formula  space group  case  functional  result
ordered W₀.₅Mo₀.₅O₃  #85  neutral Mo antisite on the W site, 32-atom cell  GGA-PBEsol  average outward movement of the atoms coordinating the defect site -0.011 Å; displacement d_max of the most displaced host atom 0.018 Å
ScAlSTe₂  -  sheet  GGA-PBE  unit cell dimension a 3.862 Å; mean distance to the closest neighbouring atom 2.686 Å; thickness between the outermost atoms 6.657 Å; mean bond length at the Sc site for 6-fold coordination 2.904 Å
InGaTe2  P63mc  sheet, 1 layer  HSE03  theoretical band-gap energy 1.93 eV
SrCeO3  P3m1  -  GGA-PBE  theoretical E_g^dir 1.906 eV